Simulation summary

Task: estimate the GGA-PBE result for Cr6Ir7In8Al8 in Fmm2.
Answer: volume 17.6 Å³ per atom

Task: estimate the SevenNet-l3i5 (machine-learned potential) result for CsBiSeTe in Pmm2, orthorhombic.
Answer: volume 53.2 Å³ per atom